r²SCAN+rVV10 run on Sr₅Se₄S (I4/mmm, #139) finished: max. phonon frequency = 260 1/cm, frequency of the highest longitudinal optical (LO) mode at the Γ point = 260 1/cm, phonon band center = 128 1/cm, Debye temperature ΘD based on the mean phonon frequency ⟨ω⟩ = 245 K, largest phonon DOS gap = 0 1/cm, phonon zero-point energy EZP = 23.8 meV/atom